Calculated properties

monoclinic gallium sesquioxide, technetium substituting for gallium, charge +2, spin 1, on the Ga site with 6 O at a mean 2.00 Å, about C1 symmetry, nucleus: Ga with 6 O at 1.91 to 2.16 Å, 3.13 Å from the atom with the most spin by DD-PBE0 on HSE06 geometries => ⁶⁹Ga quadrupole coupling constant 21.1 MHz, integrated spin magnetization in the atom's Voronoi volume 0.010 electrons
monoclinic indium gallium zinc oxide (P2/m), nitrogen substituting for oxygen neighboring nitrogen substituting for oxygen, Ga and Zn ordered in rows, charge +2, spin 1, on the O site with 2 Ga and 2 Zn at a mean 1.99 Å and the O site with 3 In and 1 Zn at a mean 2.12 Å, about C1 symmetry, nucleus: Ga with 4 O at 1.87 to 2.13 Å and 1 N at 2.00 Å, 2.81 Å from the atom with the most spin by HSE06 (remark: the ground state is unsure) => ⁶⁹Ga quadrupole coupling constant -16.4 MHz, asymmetry parameter η 0.89, integrated spin magnetization in the atom's Voronoi volume 0.058 electrons, s contribution to the site's PAW-sphere spin magnetisation 0.022 electrons, p-projected spin magnetization within the atom's PAW sphere 0.033 electrons, d-projected spin magnetization within the atom's PAW sphere 0.011 electrons
4H-SiC (P63mc), Ga on Si's site next to vanadium (V, which isn't a vacancy) on Si's site, 4H polytype, charge -1, spin 1/2, on the hexagonal site of Si and the quasi-cubic site of Si, about Cs symmetry, nucleus: Ga with 4 C at 1.99 to 2.02 Å, part of the defect, 3.08 Å from the atom with the most spin by r2SCAN on HSE06 geometries => ⁶⁹Ga quadrupole coupling constant 12.5 MHz, integrated spin magnetization in the atom's Voronoi volume -0.003 electrons
wurtzite gallium mononitride (P63mc), manganese substituting for gallium neighboring a beryllium interstitial, charge +1, spin 5/2, about Cs symmetry, nucleus: Ga with 4 N at 1.90 to 1.96 Å, 3.0 Å from the atom with the most spin, mean of 2 alike by DD-PBE0 on HSE06 geometries => ⁶⁹Ga quadrupole coupling constant 9.23 MHz, integrated spin magnetization in the atom's Voronoi volume 0.013 electrons
alpha-aluminum(III) oxide (R-3c), gallium substituting for aluminum neighboring a copper interstitial, charge +3, spin 1, about C1 symmetry, nucleus: Ga with 6 O at 1.85 to 2.20 Å, part of the defect, 3.78 Å from the atom with the most spin by PBEsol on HSE06 geometries => ⁶⁹Ga quadrupole coupling constant 16.6 MHz, integrated spin magnetization in the atom's Voronoi volume 0.003 electrons
MgO (Fm-3m), Ga on Mg's site next to a vacancy of Mg, charge +1, spin 1, about C2v symmetry, nucleus: Ga with 6 O at 1.97 to 2.10 Å, part of the defect, 3.57 Å from the atom with the most spin by DD-PBE0 on HSE06 geometries => ⁶⁹Ga quadrupole coupling constant -7.10 MHz, integrated spin magnetization in the atom's Voronoi volume -0.001 electrons
bixbyite diindium trioxide (Ia-3), gallium substituting for indium neighboring molybdenum substituting for indium, charge +2, spin 1/2, on the In site with 6 O at a mean 2.19 Å and the In site with 6 O at a mean 2.19 Å, about C1 symmetry, nucleus: Ga with 5 O at 1.89 to 2.10 Å, part of the defect, 3.51 Å from the atom with the most spin by DD-PBE0 on HSE06 geometries => ⁶⁹Ga quadrupole coupling constant 6.97 MHz, integrated spin magnetization in the atom's Voronoi volume 0.001 electrons